Simulation summary

[PBE0-D3(BJ) on r²SCAN+rVV10 geometries] B/P co-doped amorphous silica (3 B and 2 P per 14 Si, Si28B6P4O75 supercell), reaction P=O + HF → P(F)-OH of one molecule with one P=O bond, at one 1.45 Å bond picked as typical, with the attacked P bonded to O at 1.45, O at 1.57, O at 1.57 and O at 1.58 Å, and the double bond's O to P at 1.45 Å, the 1st of 2 such (remark: the glass is a bond-switching model): computed Γ-point band gap of the cell before the molecule is introduced = 7.81 eV, computed zone-center band gap of the supercell with the intact molecule next to the reaction site = 7.76 eV, computed E_LUMO − E_HOMO at Γ for the TS cell = 7.76 eV, computed zone-center band gap of the reacted supercell = 7.78 eV
[PBE0-D3(BJ) on r²SCAN+rVV10 geometries] a-SiCN:H with 39 at.% H (modeled as Si36N22C28H54), reaction Si-CH3 + H2 → Si-H + CH4 of one molecule with one Si-CH3 bond, for one 1.85 Å Si–C bond selected for low product energy, attacked Si coordinated by 2 N and 2 C, leaving C by 3 H and 1 Si, at 108°, 110° and 114° to the breaking bond (remark: the glass is a bond-switching model): computed Γ-point band gap of the cell before the molecule is introduced = 5.67 eV, computed zone-center band gap of the supercell with the intact molecule next to the reaction site = 5.67 eV, computed E_LUMO − E_HOMO at Γ for the TS cell = 5.43 eV, computed zone-center band gap of the reacted supercell = 5.66 eV
[PBE0-D3(BJ) on r²SCAN+rVV10 geometries] Si27C18O45H54 model of organosilicate glass (SiCOH) with a methyl-to-silicon ratio of 2:3, reaction Si-O + H2 → Si-H + H-O of one molecule with one Si-O bond, cleavage of one 1.63 Å bond chosen for a low-lying product, between an attacked Si bonded to 3 O and 1 C and a leaving O bridging 2 Si at an angle of 140° (remark: the glass is a bond-switching model): computed Γ-point band gap of the cell before the molecule is introduced = 7.88 eV, computed zone-center band gap of the supercell with the intact molecule next to the reaction site = 7.97 eV, computed E_LUMO − E_HOMO at Γ for the TS cell = 6.86 eV, computed zone-center band gap of the reacted supercell = 7.96 eV
[PBE0-D3(BJ) on r²SCAN+rVV10 geometries] amorphous SiBCN with 8% H (modelled as Si28B24N54C8H10), reaction Si-C + HF → Si-F + H-C of one molecule with one Si-C bond, at one 2.01 Å bond picked as typical, with the attacked Si bonded to 2 N and 2 C, and the leaving C to 4 Si at angles of 91°, 115° and 117° to the bond (remark: the glass is a bond-switching model; this glass's gap and easiest reactions may be those of defects): computed Γ-point band gap of the cell before the molecule is introduced = 3.82 eV
[r²SCAN+rVV10] densified amorphous SiO2, reaction Si-O + HF → Si-F + H-O of one molecule with one Si-O bond, at one 1.62 Å bond picked as typical, with the attacked Si bonded to 4 O, and the leaving O to 2 Si at an angle of 139° to the bond (remark: the glass is a bond-switching model; the attacked bond doesn't fully break): computed E_LUMO − E_HOMO at Γ for the TS cell = 6.16 eV, computed zone-center band gap of the reacted supercell = 6.11 eV